formula  system  theory  remark  coverage-induced shift of the transition-state energy from its clean-surface value, both relative to the gas phase [eV]
H loss from Mo(N(CH3)2)4* to give Mo(CH3NCH2)(N(CH3)2)3* and H* on Mo(110) in the presence of 14.3 Si adatoms per nm²  slab cell with a surface area of 1.75 nm²  RPBE//rev-vdW-DF2  it binds differently on the clean surface; the clean surface's cell may differ in width  0.95
reaction Ru(acac)2(CO)2* → Ru(acac)(CO)2* + acac* on Ru(0001) precovered with 1.3 acac per nm²  1.59 nm² cell, acac: acetylacetonate  r2SCAN+rVV10//rev-vdW-DF2  the same calculation in rev-vdW-DF2 missed its lab check on clean surfaces' barriers; the barrier may be too high, as the path starts above the reactants' lowest state; the saddle is mainly another motion than the bond's breaking; the clean surface's value is doubtful  0.49